DFT results

Task: estimate the PBE result for In6SbAs5 (P31m) (remark: doubtful: it includes the strain energy of another functional's geometry).
Answer: energy of mixing from InSb and InAs in the P63mc structure 6.703 meV/atom